DFT results

* LuYSc2O6 (Pmc21), temperature: 300: Boltzmann equation in PET-MAD, on a structure that the potential relaxed and DFT didn't mean lattice thermal conductivity at 300 K by the Boltzmann equation in a learned potential 2.23 W/(m K), lattice thermal conductivity in its best direction at 300 K by the Boltzmann equation in a learned potential 2.30 W/(m K), lattice thermal conductivity in its worst direction at 300 K by the Boltzmann equation in a learned potential 2.09 W/(m K), ratio of the best direction's lattice thermal conductivity to the worst's at 300 K by the Boltzmann equation in a learned potential 1.10, mean lattice thermal conductivity with one isotope of each element at 300 K by the Boltzmann equation in a learned potential 2.23 W/(m K), mean width of the phonons, as a share of their frequency, at 300 K by the Boltzmann equation in a learned potential 4.1 %
* Rh-Pd-Zn compound RhPdZn2 (Fm-3m, #225): DFT-r2SCAN volume 13.5 Å³/atom
* bismuth rhenium oxide (Bi4Re2O13) (P1, #1): r2SCAN+rVV10 lowest optical vibration at Γ 34 cm⁻¹, highest vibration at Γ, with the longitudinal shift 1049 cm⁻¹, least principal static permittivity 6.59
* alpha-Bi2O2(SeO3) (Aem2): DFT-r2SCAN formation energy -1.20 eV/atom; vs observed: formation enthalpy -959.49 kJ/mol (298.15 K, solution reaction calorimetry)